Calculated properties

Task: estimate the r²SCAN+rVV10 result for Ge3Se7 glass (remark: a learned potential made the glass).
Answer: dens. 4.052 g/cm3, tensile modulus 14.1 GPa, mean coordination number 2.61, mean bond length 2.377 Å and ΔE_form -0.183 eV per atom

Q: What does r²SCAN+rVV10 give for Si18.4Al12Y9.6O42N18 glass (remark: a learned potential made the glass)?
A: The dens. is 3.532 g/cm3, the tensile modulus is 136 GPa, the average coordination number of the cations is 4.68, the mean bond length is 1.944 Å and the ΔE_form is -2.65 eV per atom.